## Ca₂Pd₄Al₃ (#64)
r²SCAN results
Im ε_inter at ħω = 3 eV: 7.5
Im ε_inter at ħω = 5 eV: 5.2

## ErRh₃Si₂ (#191)
r²SCAN results
Im ε_inter at ħω = 0.5 eV: 40
Im ε_inter at ħω = 0.75 eV: 42
Im ε_inter at ħω = 1 eV: 34
Im ε_inter at ħω = 1.25 eV: 21
Im ε_inter at ħω = 1.5 eV: 18
Im ε_inter at ħω = 2 eV: 16